Formula & Symmetry & Case & Functional & Remark & Result \\
\hline
tetragonal Ta₂MnNi & P4/mmm, No. 123 & lattice parameters set to Ta₂MnRu values & SOGGA & - & electronic DOS in a window of about ±0.2 eV centered on the Fermi energy 0.987 states/eV per atom; mean carrier speed at the Fermi energy 3.010 10⁵ m/s \\
hexagonal Co₃Fe & P6₃/mmc, No. 194 & - & TPSS & - & electronic DOS in a window of about ±0.2 eV centered on the Fermi energy 1.109 states/eV per atom; spin polarization near the Fermi level -72.37 %; maximum spin magnetic moment on a single atom 2.523 μB \\
trigonal SnVS₄ & P3̄m1, No. 164 & - & MS-B86bl & - & electronic DOS in a window of about ±0.2 eV centered on the Fermi energy 0.356 states/eV per atom; spin polarization near the Fermi level 92.91 %; maximum spin magnetic moment on a single atom 1.339 μB \\
hexagonal InGeP & P6₃mc, No. 186 & - & BLYP & - & electronic DOS in a window of about ±0.2 eV centered on the Fermi energy 0.394 states/eV per atom \\
tetragonal Co₂Ru₂GeSi & P4mm, No. 99 & - & HISS & doubtful: the cell isn't fully relaxed & electronic DOS in a window of about ±0.2 eV centered on the Fermi energy 0.262 states/eV per atom; spin polarization near the Fermi level -8.78 %; maximum spin magnetic moment on a single atom 2.651 μB \\
hexagonal TiTe₂ & P6₃mc, No. 186 & lattice parameters set to ZrTe₂ values & r²SCAN+D3(BJ) & doubtful: the average over energy may be far from the value at the Fermi level itself, and can even change the other way & electronic DOS in a window of about ±0.2 eV centered on the Fermi energy 0.488 states/eV per atom \\
tetragonal HfPd₈ & I4/mmm, No. 139 & +2% uniaxial deformation along [001] & GGA-PBEsol & - & electronic DOS in a window of about ±0.2 eV centered on the Fermi energy 0.968 states/eV per atom; strain energy 2.299 meV per atom; uniaxial stress (+ tensile, − compressive) 2.252 GPa \\
tetragonal Pt₃In & I4/mmm, No. 139 & +2.4% uniaxial deformation along [110] & GGA-PBEsol & - & electronic DOS in a window of about ±0.2 eV centered on the Fermi energy 0.880 states/eV per atom; mean carrier speed at the Fermi energy 3.277 10⁵ m/s; strain energy 3.700 meV per atom; uniaxial stress (+ tensile, − compressive) 2.837 GPa \\
trigonal Ta₂HfSiC₄ & P3m1, No. 156 & lattice parameters set to Ta₂TiSiC₄ values & HSE06 hybrid DFT & - & electronic DOS in a window of about ±0.2 eV centered on the Fermi energy 0.337 states/eV per atom \\
cubic CsKMoBr₆ & F4̄3m, No. 216 & - & r2SCAN meta-GGA & - & electronic DOS in a window of about ±0.2 eV centered on the Fermi energy 0.653 states/eV per atom; spin polarization near the Fermi level 100 %; maximum spin magnetic moment on a single atom 1.812 μB \\
cubic Sr₂Au₆In & Fm3̄m, No. 225 & - & r²SCAN-L & doubtful & electronic DOS in a window of about ±0.2 eV centered on the Fermi energy 0.236 states/eV per atom \\
orthorhombic La₆SiPb₂ & Amm2, No. 38 & - & r2SCAN meta-GGA & - & electronic DOS in a window of about ±0.2 eV centered on the Fermi energy 0.809 states/eV per atom \\
orthorhombic W₂NiPt & Pmm2, No. 25 & at 2 GPa & HSE03+SOC & - & electronic DOS in a window of about ±0.2 eV centered on the Fermi energy 0.520 states/eV per atom; mean carrier speed at the Fermi energy 4.516 10⁵ m/s \\
orthorhombic CaCd & Pnma, No. 62 & - & HISS & - & electronic DOS in a window of about ±0.2 eV centered on the Fermi energy 0.570 states/eV per atom; isotropic shear modulus μ (Hill approximation) 15.01 GPa; Hill Young's modulus E_H 38.32 GPa; Poisson's ratio (Hill) 0.276; polycrystalline longitudinal sound velocity 3.448 km s⁻¹; S-wave velocity of the polycrystalline material 1.917 km s⁻¹ \\
trigonal AgSnSb & P3m1, No. 156 & - & WC & - & electronic DOS in a window of about ±0.2 eV centered on the Fermi energy 0.462 states/eV per atom; mean carrier speed at the Fermi energy 8.549 10⁵ m/s \\
monoclinic Nb₃TaVN₅ & Cm, No. 8 & +2% biaxial strain parallel to (001) & GGA-PBEsol & doubtful: the average over energy may be far from the value at the Fermi level itself, and can even change the other way & electronic DOS in a window of about ±0.2 eV centered on the Fermi energy 0.136 states/eV per atom \\